| formula | space group | system | functional | remark | substitution energy [eV] |
|---|---|---|---|---|---|
| chalcopyrite CuBS2 | - | In atom occupying a Cu lattice site (In_Cu), on 1 of 10 sublattice sites | HSE06 | - | 3.57 |
| YbAu4 | C2/m | In substituting for Au, 1 in 24 | HSE06 | doubtful: it includes the strain energy of another functional's geometry | -0.23 |
| Pd2In3 | P-3m1 | Pb substituting for In (6-fold site), 1 in 18 | LDA | doubtful: it includes the strain energy of another functional's geometry | 0.85 |
| monoclinic Cd3PCl3 | Pm, No. 6 | Al atom occupying a Cd lattice site (Al_Cd) (site 2 of 3), on 1 of 12 sublattice sites | PBEsol | - | 0.03 |